First-principles data

[DFT (r2SCAN)] TiFeCo2Al2 [Imm2] (remark: the magnetic order is undecided): total magnetic moment per atom = 0.01 Bohr magnetons per atom
[DFT (r2SCAN)] BaLu2F8 [C2/m]: total magnetic moment per atom = 0.00 Bohr magnetons per atom
[DFT (r2SCAN)] TaCsB2O6 [#2]: total magnetic moment per atom = 0.00 Bohr magnetons per atom
[DFT (r2SCAN)] CaTe (calcium monotelluride) [#216]: total magnetic moment per atom = 0.00 Bohr magnetons per atom